Simulation summary

the gas-phase dissociative electron attachment e⁻ + [AlBr3]2 → AlBr3⁻ + AlBr3 by B2GP-PLYP-D3(BJ)//ωB97X-D3(BJ) (remark: not checked against measurements) => thermochemical threshold energy at 0 K -0.19 eV
dissociative electron ionisation of isolated InCl2(NH3) (products: InCl2, NH3⁺, 2 e⁻) by CCSD(T)//ωB97X-D3(BJ) (remark: not checked against measurements) => thermochemical threshold energy at 0 K 11.03 eV
dissociative ionization of gas-phase SeHF by electron impact to give SeH⁺ + F + 2e⁻ by B2GP-PLYP-D3(BJ)//ωB97X-D3(BJ) (remark: not checked against measurements) => thermochemical threshold energy at 0 K 12.92 eV
gas-phase dissociative electron attachment e⁻ + In(O)Me → InO + CH3⁻ by r²SCAN-D4//ωB97X-D3(BJ) (remark: not checked against measurements) => thermochemical threshold energy at 0 K 2.28 eV
the gas-phase dissociative electron attachment e⁻ + Si(nPr)Cl2 → SiCl2 + nPr⁻ by PBE0-D3(BJ)//ωB97X-D3(BJ) (remark: not checked against measurements) => thermochemical threshold energy at 0 K 2.21 eV
electron-induced dipolar dissociation of gaseous TeF5 into F⁻ and TeF4⁺ by B2GP-PLYP-D3(BJ)//ωB97X-D3(BJ) (remark: not checked against measurements) => thermochemical threshold energy at 0 K 10.52 eV
dissociative electron attachment to gas-phase Rh(C2H4)2 producing Rh(C2H4)⁻ and C2H4 by r²SCAN-D4//ωB97X-D3(BJ) (remark: not checked against measurements) => thermochemical threshold energy at 0 K 0.99 eV
dissociative electron ionisation of isolated Pt(CO)2(NH3) (products: Pt(CO)(NH3), CO⁺, 2 e⁻) by CCSD(T)//ωB97X-D3(BJ) (remark: not checked against measurements) => thermochemical threshold energy at 0 K 14.44 eV
gas-phase dissociative electron attachment e⁻ + Ta(NtBu)(NEt2)3 → Ta(NEt2)3 + NtBu⁻ by B2GP-PLYP-D3(BJ)//ωB97X-D3(BJ) (remark: not checked against measurements) => thermochemical threshold energy at 0 K 6.29 eV
electron-induced dipolar dissociation of gaseous CHClI into I⁻ and CHCl⁺ by PBE0-D3(BJ)//ωB97X-D3(BJ) (remark: not checked against measurements) => thermochemical threshold energy at 0 K 8.68 eV
the gas-phase dissociative ionization e⁻ + ZnH(SH) → ZnH + SH⁺ + 2 e⁻ by ωB97M-V//ωB97X-D3(BJ) (remark: not checked against measurements) => thermochemical threshold energy at 0 K 14.07 eV
electron-induced dipolar dissociation of gaseous ZrOBr into Br⁻ and ZrO⁺ by B2GP-PLYP-D3(BJ)//ωB97X-D3(BJ) (remark: not checked against measurements) => thermochemical threshold energy at 0 K 7.77 eV
gas-phase dissociative electron attachment e⁻ + MoEtCl → MoCl + C2H5⁻ by r²SCAN-D4//ωB97X-D3(BJ) (remark: not checked against measurements) => thermochemical threshold energy at 0 K 2.81 eV
gas-phase dissociative electron attachment e⁻ + Ta(NtBu)(NEt2)3 → Ta(NEt2)3⁻ + NtBu by r²SCAN-D4//ωB97X-D3(BJ) (remark: not checked against measurements; the double hybrid and the other functionals disagree) => thermochemical threshold energy at 0 K 6.15 eV
F atom elimination from AsO2F upon gas-phase electron capture to leave the AsO2⁻ anion by B2GP-PLYP-D3(BJ)//ωB97X-D3(BJ) (remark: not checked against measurements) => thermochemical threshold energy at 0 K 0.28 eV
the gas-phase ion-pair formation e⁻ + CH2=C=O → CO⁺ + CH2⁻ + e⁻, parent molecule: ketene by r²SCAN-D4//ωB97X-D3(BJ) (remark: not checked against measurements) => thermochemical threshold energy at 0 K 16.80 eV
the gas-phase dissociative ionization e⁻ + ZnH(OiPr) → Zn(OiPr)⁺ + H + 2 e⁻ by r²SCAN-D4//ωB97X-D3(BJ) (remark: not checked against measurements) => thermochemical threshold energy at 0 K 11.45 eV
dissociative ionization of gas-phase WOCl by electron impact to give WO⁺ + Cl + 2e⁻ by B2GP-PLYP-D3(BJ)//ωB97X-D3(BJ) (remark: not checked against measurements) => thermochemical threshold energy at 0 K 12.35 eV
gas-phase dissociative electron attachment e⁻ + ZnEtI → ZnI⁻ + C2H5 by r²SCAN-D4//ωB97X-D3(BJ) (remark: not checked against measurements) => thermochemical threshold energy at 0 K 0.38 eV
gas-phase ion-pair formation e⁻ + SnMeF → SnMe⁺ + F⁻ + e⁻ by r²SCAN-D4//ωB97X-D3(BJ) (remark: not checked against measurements) => thermochemical threshold energy at 0 K 8.69 eV
dissociative electron attachment to gas-phase FeH2(CO) producing FeH2⁻ and CO by r²SCAN-D4//ωB97X-D3(BJ) (remark: not checked against measurements; a ground state's spin is unsure) => thermochemical threshold energy at 0 K -0.34 eV
electron-impact ion-pair formation from gas-phase SiCl3(OCH2CF3) yielding SiCl3⁻ and rearranged OCH2CF3⁺ by ωB97M-V//ωB97X-D3(BJ) (remark: not checked against measurements) => thermochemical threshold energy at 0 K 9.80 eV
dissociative ionization of gaseous GeCl3(NSi2H6) to GeCl3⁺ + NSi2H6 + 2e⁻ by electron impact by PBE0-D3(BJ)//ωB97X-D3(BJ) (remark: not checked against measurements) => thermochemical threshold energy at 0 K 12.21 eV
gas-phase dissociative ionization e⁻ + TaMe → Ta + CH3⁺ + 2 e⁻ by r²SCAN-D4//ωB97X-D3(BJ) (remark: not checked against measurements; an atom's spin-orbit lowering may be too small) => thermochemical threshold energy at 0 K 12.64 eV
gas-phase dissociative ionization e⁻ + Pt(MeCp)Me → Pt(MeCp)⁺ + CH3 + 2 e⁻ by ωB97M-V//ωB97X-D3(BJ) (remark: not checked against measurements; a ground state's spin is unsure) => thermochemical threshold energy at 0 K 9.59 eV
dissociative electron attachment to gas-phase SiH(NH2)3 producing SiH(NH2)2⁻ and NH2 by ωB97M-V//ωB97X-D3(BJ) (remark: not checked against measurements) => thermochemical threshold energy at 0 K 3.92 eV
electron-induced loss of a singly charged hydrogen cation from gas-phase TaH2Cl2 leaving neutral TaHCl2 and 2 free electrons by CCSD(T)//ωB97X-D3(BJ) (remark: not checked against measurements) => thermochemical threshold energy at 0 K 16.57 eV
gas-phase dissociative ionization e⁻ + AlH2(nPr) → AlH(nPr)⁺ + H + 2 e⁻ by B2GP-PLYP-D3(BJ)//ωB97X-D3(BJ) (remark: not checked against measurements) => thermochemical threshold energy at 0 K 9.74 eV
electron-impact dissociative attachment of GaBrI gas forming GaBr and I⁻ by ωB97M-V//ωB97X-D3(BJ) (remark: not checked against measurements) => thermochemical threshold energy at 0 K -2.11 eV
the gas-phase dissociative electron attachment e⁻ + ZrCpH2 → ZrH2 + Cp⁻ by ωB97M-V//ωB97X-D3(BJ) (remark: not checked against measurements) => thermochemical threshold energy at 0 K 2.93 eV
gas-phase dissociative attachment (e + TaO(NH2) → NH2⁻ + TaO) by r²SCAN-D4//ωB97X-D3(BJ) (remark: not checked against measurements) => thermochemical threshold energy at 0 K 3.58 eV
gas-phase dissociative electron attachment e⁻ + 4-FC6H4NH2 → C6H4F (SMILES Fc1cc[c]cc1) + NH2⁻, parent molecule: 4-fluoroaniline by ωB97M-V//ωB97X-D3(BJ) (remark: not checked against measurements) => thermochemical threshold energy at 0 K 3.80 eV